Within B3LYP-D4/C-PCM with 12 explicit outer waters, the neutral complex [Pt(NO₃)₂(H₂O)₂] in water (square planar, singlet, ligand bound by 2 O; ligand, in any protonation state: nitrate) is found to have an average Pt–O(ligand) bond length of 2.026 Å, a mean Pt–O(water) bond distance of 2.042 Å, a count of donated hydrogen bonds to outer-sphere water of 3 and a no. of H-bonds accepted from outer H₂O of 4.